Simulation summary

Q: What does r²SCAN give for LaPdAlGe2 (I-4m2)?
A: The mean atoms-in-molecules (AIM) charge on La is 1.46 e, the mean atoms-in-molecules (AIM) charge on Pd is -0.79 e, the mean atoms-in-molecules (AIM) charge on Al is 1.64 e and the mean atoms-in-molecules (AIM) charge on Ge is -1.15 e.

Q: What does r²SCAN+rVV10 give for rhombohedral CsTa4S8 (R-3m)?
A: The absorption cross section per particle volume (C_abs/V) for a small sphere immersed in water, 400 to 700 nm is 26 μm²/μm³ and the absorption cross section per particle volume (C_abs/V) for a small sphere immersed in water, 700 to 1350 nm is 9.8 μm²/μm³.

Task: estimate the r²SCAN+rVV10 result for triclinic C11H11N3O4 (P-1).
Answer: shortest H–O bond length 0.98 angstrom, shortest H–N bond length 1.01 angstrom, shortest C–H bond length 1.08 angstrom, shortest C–O bond length 1.24 angstrom and shortest C–N bond length 1.33 angstrom

Task: estimate the r²SCAN+rVV10 result for Fr2CuAsCl6 (Fm-3m).
Answer: EFG Vzz (Fr) 0.00 ×10²¹ V/m², EFG Vzz (Cu) 0.00 ×10²¹ V/m², EFG Vzz (As) 0.00 ×10²¹ V/m², EFG Vzz (Cl) 17.9 ×10²¹ V/m², quadrupole asymmetry parameter for chlorine 0.00 and abs(CQ) for Cl 35.4 MHz

Task: estimate the r²SCAN+rVV10 shifted to the HSE06 gap result for tetragonal Rb4InI5 (I4).
Answer: real part of the refractive index at 589 nm with the electric field perpendicular to c 1.91 and refractive index at 589 nm for light polarized along c 1.97

Task: estimate the r²SCAN result for orthorhombic FeRh2Ir2 (Immm).
Answer: elastic modulus c44 176 GPa, elastic modulus c55 117 GPa and elastic modulus c66 198 GPa

Q: What does HSE06 give for triclinic Ag2ZnAuF6 (P-1)?
A: The computed lowest direct bandgap is 2.41 eV and the computed Eg (with SOC) is 2.16 eV.

Q: What does r²SCAN+rVV10 give for triclinic C9H14N3O10S3Sm (P-1)?
A: The average volume of nitrogen atoms by Bader partitioning is 14.9 Å^3, the average volume of hydrogen atoms by Bader partitioning is 3.4 Å^3, the average volume of samarium atoms by Bader partitioning is 14.4 Å^3, the average volume of carbon atoms by Bader partitioning is 6.6 Å^3, the average volume of oxygen atoms by Bader partitioning is 16.2 Å^3 and the average volume of sulfur atoms by Bader partitioning is 25.2 Å^3.